pristine Cu(111), reaction [C4H9S]* + Ru(tmm)(CO)3 → [C4H9S]Ru(tmm)(CO)2* + CO (Ru(tmm)(CO)3 = tricarbonyl(trimethylenemethane)ruthenium) at a full inhibitor layer of butanethiol (bound by BuSH → C4H9S* + ½ H2; 6.1 per nm²), surface cell area 1.48 nm², p = 10 Pa / transition-state theory on r²SCAN+rVV10 (remark: not checked against measurements; from a constrained structure, not a true saddle; the final products' energy is unknown; with estimated vibrations) / log₁₀ of the net reaction rate per surface site (s⁻¹) at 150 °C, side reactions ignored: -87.9 / log₁₀ of the net reaction rate per surface site (s⁻¹) at 250 °C, side reactions ignored: -71.3 / log₁₀ of the net reaction rate per surface site (s⁻¹) at 350 °C, side reactions ignored: -60.0
amorphous HfO2 with 6.7 F per nm², reaction F* + MoO2Cl2 → MoO2FCl2* (bound by one of its O in the place of that F), 1.19 nm² cell / r²SCAN+rVV10 (remark: this method missed its lab check on barriers; a lower path may exist; includes a rearrangement of the surface; one patch of a glass that a learned potential made; the slab has a lower form) / activation energy Ea referenced to the adsorbed state: 1.15 eV
Si(100)-(2×1), with one H on each dimer atom, carrying the product of MoOF4 → MoOF4* (with new covalent bonds, with further changes of bonds), reaction MoF4(μ-O)* + H2 → MoHF3(μ-O)* + HF, surface cell area 1.18 nm², p = 10 Pa / transition-state theory on rev-vdW-DF2//r²SCAN+rVV10 (remark: not checked against measurements; a higher saddle may lie on the way; other bonds change too; the precursor's own reaction is doubtful; the saddle may be that of another motion) / Arrhenius activation energy for reaction from the adsorbed state (250 °C): 0.75 eV / base-10 logarithm of the unimolecular rate constant from the adsorbed state in s⁻¹ at 250 °C: 6.5 / log10 of the reverse rate constant in s⁻¹ at 250 °C: 12.6 / log10 of the reaction probability per surface collision at 250 °C: -7.9
bare TiN(100), MoCl5 adsorbed on a full inhibitor layer of trichloro(propyl)silane (bound by Si(nPr)Cl3 → SiC3H7Cl2* + Cl*; 1.7 per nm²), 1.78 nm² cell / r²SCAN+rVV10 / shortest distance from the molecule's Mo to an inhibitor's Cl: 2.50 Å / closest Cl···Ti contact, Cl of the molecule to Ti of the surface: 2.41 Å / vertical position of the precursor's Mo atom relative to the topmost non-hydrogen atom of the unperturbed layer, positive above: -0.7 Å / Q_Bader(adsorbate): -1.00 e
amorphous WO3 with 4.1 OH per nm² (a model of tungsten's native oxide), carrying the product of O-H* + Ru(dmpd)2 → O-Ru(dmpd)* + Hdmpd, H2 adsorbed, lateral cell area: 1.46 nm² / r²SCAN+rVV10 (remark: not checked against measurements; one patch of a glass that a learned potential made; the precursor's own reaction is doubtful) / energy change on adsorption of the intact molecule (negative if bound): -0.55 eV
amorphous Si3N4 with 4.3 NH2 and 4.3 NH per nm², reaction N-H* + Hf(NMe2)4 → N-Hf(NMe2)3* + HNMe2 (Hf(NMe2)4 = tetrakis(dimethylamido)hafnium) at a full inhibitor layer of octylphosphonic acid (bound by OctPO3H2 + NH2* → PC8H18O3* + NH3; 4.3 per nm²), less one molecule per cell,, 1.16 nm² cell, gas at 10 Pa / transition-state theory on HSE06-D3(BJ)//r²SCAN+rVV10 (remark: not checked against measurements; from a constrained structure, not a true saddle; its edge-sharing tetrahedra may be unusually reactive; one patch of a glass that a learned potential made; the reference layer relaxed to a lower form; the slab has a lower form; with estimated vibrations) / base-10 logarithm of the unimolecular rate constant from the adsorbed state in s⁻¹ at 250 °C: -42.9
pristine Ru(10-10), MoOCl4 adsorbed, lateral cell area: 0.92 nm² / transition-state theory on optB88-vdW//r²SCAN+rVV10 (remark: not checked against measurements; a bond of the adsorbed molecule is much longer than in the gas; its electronic state is in doubt; r2SCAN+rVV10's magnetism here may be an artefact) / molecular desorption activation energy from the local Arrhenius slope at 250 °C: 5.63 eV / log10 of the first-order rate constant for molecular desorption in s⁻¹ at 150 °C: -49.0 / log10 of the first-order rate constant for molecular desorption in s⁻¹ at 250 °C: -36.1 / log10 of the first-order rate constant for molecular desorption in s⁻¹ at 350 °C: -27.4 / log10 of the first-order rate constant for molecular desorption in s⁻¹ at 450 °C: -21.2
(101) face of α-cristobalite (SiO2) bearing 4.9 chlorine atoms per square nanometer, reaction Cl* + MoOCl4 → MoOCl5* (bound by one of its O in the place of that Cl), surface cell area 1.63 nm², p = 10 Pa / transition-state theory on HSE06-D3(BJ)//r²SCAN+rVV10 (remark: r2SCAN+rVV10 missed its lab check on sticking probabilities; the product can fall back, so it assumes a further step that takes 1 s; with estimated vibrations) / log₁₀ of the net reaction rate per surface site (s⁻¹) at 150 °C, side reactions ignored: -13.6 / log₁₀ of the net reaction rate per surface site (s⁻¹) at 250 °C, side reactions ignored: -13.5 / log₁₀ of the net reaction rate per surface site (s⁻¹) at 350 °C, side reactions ignored: -13.5 / log₁₀ of the net reaction rate per surface site (s⁻¹) at 450 °C, side reactions ignored: -13.5
non-crystalline RuO2 skin on Ru(0001) carrying 3.8 OH groups per nm² (native oxide of ruthenium, modelled), reaction O-H* + Zr(NMe2)4 → O-Zr(NMe2)3* + HNMe2 (Zr(NMe2)4 = tetrakis(dimethylamido)zirconium), surface cell area 1.57 nm², p = 10 Pa / transition-state theory on rev-vdW-DF2//r²SCAN+rVV10 (remark: this method missed its lab check on sticking probabilities; includes a change of the surface's moments; includes a rearrangement of the surface; its electronic state is in doubt; one patch of a glass that a learned potential made) / Arrhenius activation energy for reaction from the adsorbed state (250 °C): 0.06 eV / base-10 logarithm of the unimolecular rate constant from the adsorbed state in s⁻¹ at 250 °C: 12.3
bare CoSi2(111), ending in a Si-Co-Si trilayer, reaction Ru(tmm)(CO)3 → Ru(tmm)(CO)2* + CO* (Ru(tmm)(CO)3 = tricarbonyl(trimethylenemethane)ruthenium) at a full inhibitor layer of aniline (bound by aniline → C6H6N* + H*; 3.6 per nm²), 1.10 nm² cell / optB88-vdW//r²SCAN+rVV10 (remark: not checked against measurements; a structure isn't fully relaxed; from a constrained structure, not a true saddle; the true top may be higher) / TS energy relative to separated reactants: 1.58 eV / activation energy Ea referenced to the adsorbed state: 2.36 eV / ETS(inhibited) − ETS(uninhibited), each at its best site: 2.99 eV
pristine W(110), reaction Hf(NMe2)4 → Hf(NMe2)3* + NMe2* (Hf(NMe2)4 = tetrakis(dimethylamido)hafnium) at a full inhibitor layer of pinacolborane (bound by HBpin → BC6H12O2* + ½ H2; 2.7 per nm²), surface cell area 1.48 nm², p = 10 Pa / transition-state theory on r²SCAN+rVV10 (remark: not checked against measurements; from a constrained structure, not a true saddle; the inhibitors move aside, over an unknown barrier; with estimated vibrations) / log10 of the first-order pre-exponential factor for reaction of the adsorbed species in s⁻¹ at 250 °C: 8.2 / base-10 logarithm of the unimolecular rate constant from the adsorbed state in s⁻¹ at 250 °C: -36.2
a-Si2N2O surface with 1.7 NH2 nm⁻², 3.4 OH nm⁻² and 3.4 NH nm⁻², reaction N-H* + RuCp2 → N-Ru(C5H5)* + CpH (RuCp2 = bis(cyclopentadienyl)ruthenium), surface cell area 1.18 nm², p = 10 Pa / transition-state theory on optB88-vdW//r²SCAN+rVV10 (remark: r2SCAN+rVV10 missed its lab check on sticking probabilities; its edge-sharing tetrahedra may be unusually reactive; one patch of a glass that a learned potential made; the product can fall back, so it assumes a further step that takes 1 s; the slab has a lower form; with estimated vibrations) / log₁₀ of the net reaction rate per surface site (s⁻¹) at 150 °C, side reactions ignored: -22.3 / log₁₀ of the net reaction rate per surface site (s⁻¹) at 250 °C, side reactions ignored: -17.2 / log₁₀ of the net reaction rate per surface site (s⁻¹) at 350 °C, side reactions ignored: -13.7 / log₁₀ of the net reaction rate per surface site (s⁻¹) at 450 °C, side reactions ignored: -11.1
p(2×2) asymmetric-dimer structure of clean Ge(100), (tert-butyl)phosphine adsorbed, lateral cell area: 1.28 nm² / optB88-vdW//r²SCAN+rVV10 (remark: not checked against measurements) / energy change on adsorption of the intact molecule (negative if bound): -1.35 eV
pristine Ir(111), tricarbonyl(trimethylenemethane)ruthenium adsorbed on a full inhibitor layer of aniline (bound by aniline → aniline*; 1.3 per nm²), surface cell area 1.59 nm², p = 10 Pa / transition-state theory on optB88-vdW//r²SCAN+rVV10 (remark: not checked against measurements; with estimated vibrations) / base-10 logarithm of the equilibrium fractional coverage of the intact adsorbate at 250 °C, without reactions: -6.8
hydroxylated monoclinic ZrO2(-111), with 4.5 bridging OH per nm², carrying the product of Ru(dmbd)(CO)3 → Ru(dmbd)(CO)2* + CO, reaction Ru(dmbd)(CO)2* + H2 → RuH(CO)2(dmbd·H)*, lateral cell area: 1.33 nm² / HSE06-D3(BJ)//r²SCAN+rVV10 (remark: not checked against measurements; an unconfirmed saddle) / activation energy Ea referenced to the adsorbed state: 1.36 eV / TS energy relative to separated reactants: 1.14 eV
wurtzite CoO(0001) with 5.7 bridging OH per nm² (a model of native cobalt oxide), reaction O-H* + Ru(EtCp)2 → O-Ru(EtCp)* + EtCpH (Ru(EtCp)2 = bis(ethylcyclopentadienyl)ruthenium) at a full inhibitor layer of 3-hexyne (bound by hexyne + H* → C6H11*; 2.8 per nm²), less one molecule per cell,, lateral cell area: 1.40 nm² / r²SCAN+rVV10 / Bader charge of the reacting H atom at the transition state: 0.40 e / Bader charge of the reacting Ru atom at the transition state: 0.83 e / Bader charge of the reacting C atom at the transition state: -0.21 e
pristine Mo(110), inhibitor layer of benzenethiol (bound by PhSH → C6H5S* + ½ H2), supercell area 1.54 nm², surface density 0.7 molecules per nm² / r²SCAN+rVV10 / mean S–Mo bond distance between adsorbate and surface: 2.51 Å / mean C–Mo bond distance between adsorbate and surface: 2.47 Å / mean Bader charge of the largest adsorbed fragment of a molecule: -1.52 e / change in the cell's dipole moment from the uninhibited surface (positive if its positive end points outward): 0.41 e Å
product state of O-H* + RuCp2 → O-Ru(C5H5)* + CpH on amorphous TiO2 with 4.1 OH per nm², reaction Ru(C5H5)* + H2 → RuH(C5H5)* + H* (with that H on an atom that held the fragment), lateral cell area: 1.46 nm² / optB88-vdW//r²SCAN+rVV10 (remark: not checked against measurements; one patch of a glass that a learned potential made; the path runs on past a lower product) / energy change of reaction from isolated reactants to adsorbed products: 0.27 eV
amorphous Ta2O5 surface bearing 4.7 OH groups per nm², reaction [C2H5O]* + MoCl5 → Cl* + [C2H5O]MoCl4 at a full inhibitor layer of ethanol (bound by EtOH + OH* → C2H5O* + H2O; 4.7 per nm²), less one molecule per cell,, surface cell area 1.27 nm², p = 10 Pa / transition-state theory on r²SCAN+rVV10 (remark: not checked against measurements; in the adsorbed product the ligand only bridges to the surface; one patch of a glass that a learned potential made; the separated products may be too high; the slab has a lower form; with estimated vibrations) / Arrhenius activation energy for desorption of the gaseous product at 400 °C: 0.94 eV / log10(A_des / s⁻¹) for the gaseous product at 400 °C: 17.8 / log10 of the first-order rate constant for desorption of the gaseous product in s⁻¹ at 400 °C: 10.8